compound	symmetry	functional	basal-plane resistivity due to electron-phonon scattering at 300 K [micro-ohm cm]	phonon resistivity ρph parallel to c at T = 300 K [micro-ohm cm]	total EPC strength λ	electron mean free path at 300 K [nm]
Sr-Y-Zn-Ga compound SrYZn2Ga2	P-3m1	DFT (r2SCAN)	26.41	56.88	0.403	7.755